First-principles data

Al₆P₅As [C222] was studied in PET-OMAD-S (machine-learned potential), where its wavenumber of the lowest-lying optical phonon at the Brillouin zone centre (negative if imaginary) equals 103.3 cm-1, its lattice thermal conductivity (κ_xx + κ_yy + κ_zz)/3 at 300 K equals 38.49 W m⁻¹ K⁻¹ and its average lattice thermal conductivity of the isotopically pure crystal at 300 K equals 38.49 W m⁻¹ K⁻¹.
Na₄Be₄AsP₃ [Imm2] was studied in PET-MAD-S 1.6 (machine-learned potential), where its wavenumber of the lowest-lying optical phonon at the Brillouin zone centre (negative if imaginary) equals 91.39 cm-1.
Within SevenNet-0 (machine-learned potential), ZrPtNiCu [Pmmm] is found to have a wavenumber of the lowest-lying optical phonon at the Brillouin zone centre (negative if imaginary) of 77.27 cm-1.
Within DFT (PBEsol), KB₃S₅ [P1] (uniaxially strained by -1.2% along [010]) is found to have a wavenumber of the lowest-lying optical phonon at the Brillouin zone centre (negative if imaginary) of 80.11 cm-1.